We ran PBEsol on beta-Y<sub>2</sub>Si<sub>2</sub>O<sub>7</sub> and found that its calculated bandgap energy is 4.83 eV.

We ran HSE06 on Ti<sub>2</sub>NbPd(110) surface (space group P4/mmm, tetragonal) (6.7 Å slab) and found that its calculated bandgap energy is 0.00 eV.

We ran HSE12s on Fe<sub>6</sub>PdNi<sub>5</sub> (space group Cmmm, orthorhombic) and found that its calculated bandgap energy is 0.00 eV.

We ran HSE06 on the (110) surface of Hf4RuZn3 (space group P4/mmm) (9.2 Å film) and found that its calculated bandgap energy is 0.00 eV.